Task: estimate the HSE06 result for a Ru_i center in rhombohedral Sb2Te3.
Answer: distance between Ru and its nearest neighbor Te in the +1 charge state 2.74 Å and distance between Ru and its nearest neighbor Sb in the -2 charge state 2.54 Å